Calculated properties

Within SevenNet-l3i5 (machine-learned potential), ordered Si0.1Ge0.9 [Imm2, orthorhombic] (-1% biaxial strain in the (100) plane) is found to have an E_strain of 1.676 meV atom⁻¹ and a ⟨σ_∥⟩ (tension positive) of -1.152 GPa. tetragonal TiBaO3 [P4mm, tetragonal] (-3% uniaxial strain along [001]) was studied in SevenNet-0 (machine-learned potential), where its E_strain equals 2.070 meV atom⁻¹ and its σ_uniaxial (tensile > 0) equals -1.695 GPa. Within PBE+D3(BJ), HfZrS2Se2 [P-3m1] (+2% biaxial strain in the (0001) plane, other dimensions held) is found to have an E_strain of 8.249 meV atom⁻¹ and a ⟨σ_∥⟩ (tension positive) of 2.850 GPa. Within SevenNet-l3i5 (machine-learned potential), ordered Ga0.5Al1.5O3 [Cm, monoclinic] (+0.8% uniaxial strain along [001]) is found to have an E_strain of 0.531 meV atom⁻¹ and a σ_uniaxial (tensile > 0) of 2.127 GPa. ScInO3 [R32, rhombohedral] (+2.25% shear strain between [1-100] and [0001]) was studied in GGA-PBEsol, where its E_strain equals 1.333 meV atom⁻¹ and its shear stress τ equals 1.549 GPa. Within GGA-PBEsol, ordered Sr1.5Ca1.5AuZn0.5Hg0.5 [Amm2, orthorhombic] (+2.4% biaxial strain in the (001) plane, other dimensions held) is found to have an E_strain of 8.015 meV atom⁻¹ and a ⟨σ_∥⟩ (tension positive) of 1.745 GPa. Within PET-OMat-S (machine-learned potential), BiTlCs2Br6 [Fm-3m, cubic] (-0.75% biaxial strain in the (001) plane) is found to have an E_strain of 0.552 meV atom⁻¹ and a ⟨σ_∥⟩ (tension positive) of -0.271 GPa. AlMg [R-3m, rhombohedral] (+1.5% uniaxial strain along [1-100], other dimensions held) was studied in EAM (force field), where its E_strain equals 1.050 meV atom⁻¹ and its σ_uniaxial (tensile > 0) equals 1.165 GPa. Within PET-MAD-S 1.6 (machine-learned potential), α-NaS (+2% uniaxial strain along [11-20]) is found to have an E_strain of 1.252 meV atom⁻¹ and a σ_uniaxial (tensile > 0) of 0.916 GPa. ordered Sn0.5Ge0.5O2 [Cmmm, orthorhombic] (+1.2% uniaxial strain along [010]) was studied in r²SCAN, where its E_strain equals 1.853 meV atom⁻¹ and its σ_uniaxial (tensile > 0) equals 5.039 GPa. 3C-SiC [F-43m, cubic] (-1% biaxial strain in the (111) plane) was studied in DFT-LDA, where its E_strain equals 4.002 meV atom⁻¹ and its ⟨σ_∥⟩ (tension positive) equals -6.383 GPa. Within GGA-PBEsol, Ca2Sc2CAs2 [P-6m2] (+3.6% uniaxial strain along [0001], other dimensions held) is found to have an E_strain of 9.823 meV atom⁻¹ and a σ_uniaxial (tensile > 0) of 3.963 GPa. monoclinic HfO2 [P21/c] (-0.5% biaxial strain in the (010) plane) was studied in PET-OMAD-S (machine-learned potential), where its E_strain equals 0.475 meV atom⁻¹ and its ⟨σ_∥⟩ (tension positive) equals -1.107 GPa. Within PET-MAD-S 1.6 (machine-learned potential), CuAuRb6O2 [P-6m2, hexagonal] (+3.6% biaxial strain in the (0001) plane, other dimensions held) is found to have an E_strain of 5.368 meV atom⁻¹ and a ⟨σ_∥⟩ (tension positive) of 0.628 GPa. Within DFT-LDA, a sheet of BSb (+2% biaxial strain in its plane) is found to have an E_strain of 18.69 meV atom⁻¹ and an average in-plane stress (tensile positive) of 2.486 N/m. cubic AlLaO3 (+2% biaxial strain in the (001) plane, other dimensions held) was studied in optB86b-vdW, where its E_strain equals 11.81 meV atom⁻¹ and its ⟨σ_∥⟩ (tension positive) equals 8.647 GPa.